Q: What does OFR2 give for a CoMoTiV(110) slab [No. 99] (10.6-Å-thick slab) (remark: doubtful: it includes the strain energy of another functional's geometry)?
A: The specific surface energy is 2.43 J/m2.

Task: estimate the optPBE-vdW result for a FeSc5(100) slab [No. 12] (20.4-Å-thick slab) (remark: doubtful: it includes the strain energy of another functional's geometry).
Answer: specific surface energy 1.10 J/m2